HSEsol predicts that ordered Na₀.₂₅Li₀.₇₅Cl in No. 166 has a net spin moment of 0.00 μB/atom.

DFT (r2SCAN) gives AuSbTe in No. 12 a net spin moment of 0.00 μB/atom.

DFT (PBE) gives Sc₃HgN in No. 221 a net spin moment of 0.00 μB/atom.

DFT (r2SCAN) predicts that Ti₄NbOs₂Cu in No. 123 has a net spin moment of 0.00 μB/atom.